* Ag2CaP2Sr in P-3m1: HSE06 (remark: doubtful) electron effective mass m* 0.95 m₀
* Pb3SSeSn3Te4 in P1, 2/2 superlattice: r²SCAN (remark: doubtful: the gap is so narrow that the bands may be inverted) electron effective mass m* 0.16 m₀
* AlLaTe2 in Pm: r²SCAN electron effective mass m* 0.42 m₀
* Cs2AuCuTe2 in C2/m: HSE06 electron effective mass m* 0.37 m₀
* perovskite-type rubidium niobate in Amm2: HSE06 electron effective mass m* 0.65 m₀
* AuHfIn in F-43m: r²SCAN electron effective mass m* 0.36 m₀
* AgGa3P2Se2 in P-4m2: GGA-PBEsol electron effective mass m* 0.07 m₀
* BaCsSb in P4/nmm: mBEEF electron effective mass m* 0.32 m₀
* In2SSe in P2/m, 1/1 superlattice: PBEsol+D3 (remark: doubtful: it relaxed to a cell whose proportions differ from the given one's by over 8%) electron effective mass m* 0.27 m₀
* NaS2Sc in P3m1: r²SCAN electron effective mass m* 0.85 m₀
* BaSrMg2O8 in C2, 2 + 2 superlattice: GGA-PBEsol electron effective mass m* 1.90 m₀
* cuprous aluminum tetrabromide in I-4: r²SCAN electron effective mass m* 0.36 m₀
* CsRbAgCuTe2 in P3m1, 1 + 1 superlattice: GGA-PBEsol electron effective mass m* 0.07 m₀
* ClIO4Pb2Sb2 in Amm2: r²SCAN electron effective mass m* 0.41 m₀
* GeO4Si in P2221, 4/4 superlattice: r²SCAN electron effective mass m* 0.79 m₀
* CdMgSe2 in I-42d: HSE06 electron effective mass m* 0.17 m₀
* AsCs2PPb2 in R3m, 1/1 superlattice: r²SCAN electron effective mass m* 0.48 m₀
* lithium borocarbide in P63/mmc: mBJ electron effective mass m* 0.25 m₀
* ClIO4PbSb2Sn in Amm2, 1/1 superlattice: LDA (remark: doubtful) electron effective mass m* 0.61 m₀
* CuLiS3Si in P1, 2/2 superlattice: GGA-PBEsol electron effective mass m* 0.30 m₀
* Ca2Mg4S3Se3 in P2/m, 1/1 superlattice: SCAN (remark: doubtful) electron effective mass m* 0.47 m₀
* S2SeTeZn4 in P-4m2: GGA-PBEsol electron effective mass m* 0.12 m₀
* Ga2SSe2 in I41md: GGA-PBEsol electron effective mass m* 0.20 m₀
* AlScTe3 in Imm2, 1/1 superlattice: HSE06 (remark: doubtful) electron effective mass m* 1.26 m₀
* Al2CuLiS2Se2 in P-4, 2/2 superlattice: r²SCAN electron effective mass m* 0.52 m₀
* AlBe4Co in F-43m: r²SCAN electron effective mass m* 4.43 m₀
* Ca2CdP2Zn in Cm, 1/1 superlattice: GGA-PBEsol electron effective mass m* 0.37 m₀
* CsLaS2 in R-3m: GGA-PBEsol electron effective mass m* 0.55 m₀
* Pb3SnTe4 in C2/m: GGA-PBEsol (remark: doubtful) electron effective mass m* 0.12 m₀
* NaSrHgBi in F-43m: mBJ electron effective mass m* 0.22 m₀
* TiSiO4 in I41md: rSCAN electron effective mass m* 2.23 m₀
* Bi2NbO8Ta in P2, 1/1 superlattice: r²SCAN electron effective mass m* 1.52 m₀